First-principles data

Q: What does r²SCAN+rVV10 give for WMoTe₂Se₂ (space group P6̄m2)?
A: The calculated least direct gap with spin-orbit coupling is 0.15 eV.

Q: What does r²SCAN+rVV10 give for BaAu₂GeSe₂S₂ (space group C2)?
A: The calculated least direct gap with spin-orbit coupling is 0.94 eV.